* ScTi₃N₄ (space group Pm3̄m): GFN1-xTB (tight binding) bulk elastic modulus 175 GPa
* ScNi2Se3F (space group P-6m2): PET-OMat-S (machine-learned potential) bulk elastic modulus 85 GPa
* Ge₅Si (space group P2/m): GFN1-xTB (tight binding) bulk elastic modulus 71 GPa
* TaSi₅Ge₆ (space group C2): GFN1-xTB (tight binding) bulk elastic modulus 77 GPa
* TaNbC₂ (space group P4/mmm): DFT-PBEsol bulk elastic modulus 334 GPa
* Mg2Hg4Se3Te3 (space group P3m1): MACE-MPA-0+D3(BJ) (machine-learned potential) bulk elastic modulus 41 GPa
* RuCoPt₂Si₈ (space group P4mm): MACE-MPA-0 (machine-learned potential) bulk elastic modulus 148 GPa
* SnGe₇ (space group P4̄3m): GFN1-xTB (tight binding) bulk elastic modulus 69 GPa
* TaCo3 (space group Pm-3m), on the lattice of FeCo3: DFT-PBEsol bulk elastic modulus 394 GPa
* CuAuSn₈ (space group C222): DFT-PBEsol bulk elastic modulus 62 GPa
* TiCo₂Hg (space group Fm3̄m): PET-OMat-S (machine-learned potential) bulk elastic modulus 155 GPa
* CdPbSSe (space group R3m): PET-MAD-S 1.6 (machine-learned potential) bulk elastic modulus 61 GPa